{"compound": "antimony cluster (n = 5) on a bare TiN(100) substrate", "system": "lowest form found, unreacted with the surface", "method": "r2SCAN+rVV10", "remark": "this method missed its lab check", "binding energy per atom against isolated adatoms (positive if bound) [eV]": 0.19, "energy to detach one atom as an isolated adatom [eV]": -0.06, "binding energy per atom against free atoms (positive if bound) [eV]": 2.87, "energy to split into adsorbed clusters of 3 and 2 atoms [eV]": 0.80}
{"compound": "4-atom Rh cluster on α-cristobalite SiO2(101) with 4.9 F per 100 Å²", "system": "lowest form found, unreacted with the surface", "method": "r2SCAN+rVV10", "remark": "this method missed its lab check; an atom lies within the surface; rests on an intact structure that is metastable against reacting with the surface", "binding energy per atom against isolated adatoms (positive if bound) [eV]": 1.78, "energy to detach one atom as an isolated adatom [eV]": 3.15}
{"compound": "W6 cluster on Ti(0001)", "system": "lowest form found, unreacted with the surface", "method": "DFT (PBEsol)", "remark": "the same calculation in r2SCAN+rVV10 missed its lab check; includes a change of the slab's own moment; rests on an intact structure that is metastable against reacting with the surface; the program warned about an electronic state; the slab's magnetism may be an artefact", "binding energy per atom against isolated adatoms (positive if bound) [eV]": 0.99, "energy to detach one atom as an isolated adatom [eV]": 1.24}
{"compound": "2-atom Sb cluster on CH3-terminated Si(111), with one CH3 per top-layer Si atom", "system": "lowest form found, unreacted with the surface", "method": "HSE06+D3(BJ)//r2SCAN+rVV10", "remark": "the same calculation in r2SCAN+rVV10 missed its lab check", "binding energy per atom against isolated adatoms (positive if bound) [eV]": 1.36, "energy to detach one atom as an isolated adatom [eV]": 2.72, "binding energy per atom against free atoms (positive if bound) [eV]": 1.57}
{"compound": "supported Au_5 cluster on bare c-TaN(100) with a distorted substrate", "system": "lowest form found, unreacted with the surface", "method": "RPBE", "remark": "the same calculation in r2SCAN+rVV10 missed its lab check; the thin slab's layers came apart, and that gain counts as binding; a larger cell may hold a lower, longer shape; a cluster reacted with the surface in this method; a soft, vacancy-free slab, unlike the real crystal", "binding energy per atom against isolated adatoms (positive if bound) [eV]": 0.25, "energy to detach one atom as an isolated adatom [eV]": 0.72, "energy per atom relative to the bulk metal [eV]": -0.13, "binding energy per atom against free atoms (positive if bound) [eV]": 2.59, "energy to split into adsorbed clusters of 3 and 2 atoms [eV]": 0.94}
{"compound": "a 4-atom Bi cluster on Cu(100)", "system": "lowest form found, unreacted with the surface", "method": "r2SCAN+rVV10", "remark": "this method missed its lab check", "binding energy per atom against isolated adatoms (positive if bound) [eV]": 0.11, "energy to detach one atom as an isolated adatom [eV]": 0.22, "binding energy per atom against free atoms (positive if bound) [eV]": 3.50, "energy to split into adsorbed clusters of 2 and 2 atoms [eV]": 0.07}
{"compound": "2-atom Cu cluster on bare bixbyite In2O3(111)", "system": "lowest form found, unreacted with the surface", "method": "r2SCAN+rVV10", "remark": "this method missed its lab check; rests on an intact structure that is metastable against reacting with the surface", "binding energy per atom against isolated adatoms (positive if bound) [eV]": -0.13, "energy to detach one atom as an isolated adatom [eV]": -0.27, "energy per atom relative to the bulk metal [eV]": 1.41, "binding energy per atom against free atoms (positive if bound) [eV]": 2.72}
{"compound": "Sn6 cluster on Mo(110)", "system": "lowest form found, unreacted with the surface", "method": "DFT (PBEsol)", "remark": "the same calculation in r2SCAN+rVV10 missed its lab check; a larger cell may hold a lower, longer shape", "binding energy per atom against isolated adatoms (positive if bound) [eV]": 0.10, "energy to detach one atom as an isolated adatom [eV]": 0.01, "energy to split into adsorbed clusters of 4 and 2 atoms [eV]": -0.17, "energy to split into adsorbed clusters of 3 and 3 atoms [eV]": -0.17}
{"compound": "a 2-atom Au cluster on Ta(110)", "system": "lowest form found, unreacted with the surface", "method": "r2SCAN+rVV10", "remark": "this method missed its lab check", "binding energy per atom against isolated adatoms (positive if bound) [eV]": -0.04, "energy to detach one atom as an isolated adatom [eV]": -0.07, "energy per atom relative to the bulk metal [eV]": -0.91, "binding energy per atom against free atoms (positive if bound) [eV]": 4.73}
{"compound": "a 4-atom Ta cluster on monolayer WS2", "system": "lowest form found, unreacted with the surface", "method": "r2SCAN+rVV10", "remark": "this method missed its lab check; rests on an intact structure that is metastable against reacting with the surface; the program warned about an electronic state", "binding energy per atom against isolated adatoms (positive if bound) [eV]": 2.75, "energy to detach one atom as an isolated adatom [eV]": 3.91, "energy per atom relative to the bulk metal [eV]": 3.21, "binding energy per atom against free atoms (positive if bound) [eV]": 5.09}
{"compound": "adsorbed gold cluster of 4 atoms on clean α-Al2O3(0001)", "system": "lowest form found, unreacted with the surface", "method": "DFT (PBEsol)", "remark": "the same calculation in r2SCAN+rVV10 missed its lab check; the flat form isn't level", "binding energy per atom against isolated adatoms (positive if bound) [eV]": 1.46, "energy to detach one atom as an isolated adatom [eV]": 2.04, "energy per atom relative to the bulk metal [eV]": 1.26, "binding energy per atom against free atoms (positive if bound) [eV]": 2.47, "energy to split into adsorbed clusters of 2 and 2 atoms [eV]": 0.95}
{"compound": "Cu_3 cluster on 1L-WSe2", "system": "lowest form found, unreacted with the surface", "method": "r2SCAN+rVV10", "remark": "this method missed its lab check; the program warned about an electronic state", "binding energy per atom against isolated adatoms (positive if bound) [eV]": 0.72, "energy to detach one atom as an isolated adatom [eV]": 1.11, "energy per atom relative to the bulk metal [eV]": 2.09, "binding energy per atom against free atoms (positive if bound) [eV]": 2.04}